First-principles data

At the ωB97M-V/SMD//B3LYP-D4 level, the aqueous cleavage of the Si-O bond of Si(OH)3-OAs(OH)2 (a cluster model of arsenic-doped oxide) by HF2⁻ with NH4⁺ (3 further explicit waters, etchant at 1 mol/L, its parts already together, associative path) (remark: this method missed its lab check; in ωB97M-V/SMD it lies below a neighboring minimum, so is no barrier from that side) shows a Gibbs free energy of TS3 (Si-O bond cleavage) relative to the separated reactants at 25 °C of 27.1 kJ mol⁻¹.
According to ωB97M-V/C-PCM//B3LYP-D4, Al-P bond breaking by HCl(aq) in AlP modeled as an Al(OH)₂(H₂O)-PH₂ cluster (3 additional explicit water molecules, 1 M preassociated etchant, incoming ligand binds to the metal first) (remark: this method missed its lab check; in ωB97M-V/SMD it lies below a neighboring minimum, so is no barrier from that side; includes the metal's uptake of water; the metal may hold too few waters) has a Gibbs free energy of TS3 (Al-P bond cleavage) relative to the separated reactants at 25 °C of -87.5 kJ mol⁻¹.
At the ωB97M-V/SMD//B3LYP-D4 level, the Si–O bond-breaking reaction of the OH⁻ anion with the titanium silicate cluster SiF₃-OTi(OH)₃ in water (3 added explicit waters, c(etchant) = 1 mol/L, along the associative path) (remark: this method missed its lab check; in ωB97M-V/SMD it lies below a neighboring minimum, so is no barrier from that side; includes the metal's uptake of water; the metal may hold too few waters; forms with a further bridge, which can be much lower, were left out) shows a relative Gibbs energy of the third transition state (hydrogen transfer, 25 °C, separated reactants = 0) of -46.1 kJ mol⁻¹.
At the ωB97M-V/C-PCM//B3LYP-D4 level, the oxidative attack of H₂O₂ on the In–P bond of the In(OH)₂(H₂O)–PH₂ cluster model of InP in water (1 M etchant solution, multistep oxidation mechanism, no additional H₂O modeled explicitly) (remark: this method missed its lab check; probably too high, as this functional overestimates saddles with a long O-O bond; includes the metal's uptake of water; the metal may hold too few waters) shows a Gibbs energy of the third transition state relative to the separated reactants (P-O forming, In-P breaking, O-O breaking and H transfer, 25 °C) of 121.7 kJ mol⁻¹.
At the r²SCAN-D4/SMD//B3LYP-D4 level, Si-N hydrolysis in Si(OSiH₃)₂(NH₂)-NHSiH₃ (SiON cluster model, aqueous, NH₃-assisted) (3 added explicit waters, c(etchant) = 1 mol/L, along the associative path) (remark: this method missed its lab check; in ωB97M-V/SMD it lies below a neighboring minimum, so is no barrier from that side) shows a relative Gibbs energy of the third transition state (hydrogen transfer, 25 °C, separated reactants = 0) of -5.3 kJ mol⁻¹.
At the LC-ωPBE-D3(BJ)/SMD//B3LYP-D4 level, W–N bond cleavage in WO₂(OH)-NHWO₂OH (a cluster model of an oxidized tungsten nitride surface) by H₃PO₄ in aqueous solution (plus 3 explicit H2O, etchant conc. 1 M, route beginning with attachment of the incoming group to the metal) (remark: this method missed its lab check; the vibrations don't confirm a saddle; includes the metal's uptake of water; the metal may hold too few waters; forms with a further bridge, which can be much lower, were left out) shows a Gibbs free energy of TS3 (W-N bond cleavage) relative to the separated reactants at 25 °C of -42.6 kJ mol⁻¹.